According to DD-r²SCAN, the Al-In pair (AlSi–InSi) in diamond cubic Si in Fd3̄m (most favourable atomic arrangement for each defect charge) has an acceptor level (-1/0) above Ev of 0.55 eV, a pressure coefficient of ε(0/-1) − EV of -4 meV/GPa and a pressure dependence of the (0/-1) level depth below EC, d(EC − ET)/dP of -13 meV/GPa.